1. cubic ordered Sn0.375Si0.125Ge0.5 (No. 215): PBEsol density of states within about 0.4 eV of the Fermi level 0.066 states/eV per atom, shear modulus (Hill average) 35.61 GPa, Young's modulus (Hill average) 88.85 GPa, energy of mixing from SiGe and SnGe in the F-43m structure 27.09 meV/atom, Poisson's ratio (Hill average) 0.248, Vickers hardness (empirical estimate) 5.377 GPa
2. (11-20) hexagonal titanium monosulfide surface (No. 187), 11.3 Å thin film: PBE density of states within about 0.2 eV of the Fermi level 0.809 states/eV per atom
3. monoclinic ordered TaMoS2.5Te1.5 (No. 8), phosphorus substitutional on sulfur (PS) (site 3 of 5), on 1 of 10 sublattice sites: r²SCAN+SOC density of states within about 0.4 eV of the Fermi level 0.475 states/eV per atom
4. hexagonal manganese diboride (No. 191): LDA density of states within about 0.4 eV of the Fermi level 0.317 states/eV per atom, largest spin moment on one atom 2.005 μB; vs lab value: ordered moment 2.6 μB (for Mn, 77 K)
5. ε-Ti2N (P42/mnm), (100) surface, 5.0 Å film: PBE mean distance to the nearest neighbour 2.022 Å, distance between the film's outermost nuclei 3.743 Å, shortest distance between two atoms 1.978 Å
6. TaMo2 (Fmmm), (100) surface, 6.3 Å film: RPBE (remark: doubtful: it includes the strain energy of another functional's geometry) surface energy 3.18 J/m2
7. (11-20) alpha-lithium aluminate surface, 5.6 Å thin film: PBE (remark: doubtful: it includes the strain energy of another functional's geometry) surface energy 1.99 J/m2
8. (100) orthorhombic silver sulfide surface (No. 63), 9.3 Å thin film: r²SCAN ionization energy 5.80 eV
9. (0001) β-silicon nitride surface, 5.9 Å thin film: PBE electron affinity 3.88 eV; vs lab value: Si3N4 (amorphous): electron affinity 2.1 eV
10. rhombohedral ordered In0.5Al0.5As0.5Sb0.5 (No. 160), germanium substitutional on arsenic (GeAs), on 1 of 7 sublattice sites: PBEsol lattice constant a 4.267 Å, lattice constant c 21.48 Å, mean distance from the doped site to its 4 nearest neighbours 2.535 Å, change in volume per atom -0.540 %
11. monoclinic GeN4Si2 (No. 6): GFN1-xTB (tight binding) calculated band gap 3.96 eV
12. tetragonal Fe3La4MnSi4 (No. 121): PBEsol net magnetic moment 0.18 μB/atom